MgAl₂O₄ spinel (Fd3̄m), substitutional Re impurity at the Al site by HSE06 -> Re–O nearest-neighbour bond length for charge +3 1.85 angstrom, off-centre displacement of the Re atom at charge +3 0.00 angstrom, Re–O nearest-neighbour bond length for charge +2 1.94 angstrom, off-centre displacement of the Re atom at charge +2 0.00 angstrom, Re–O nearest-neighbour bond length for charge +1 2.01 angstrom, off-centre displacement of the Re atom at charge +1 0.00 angstrom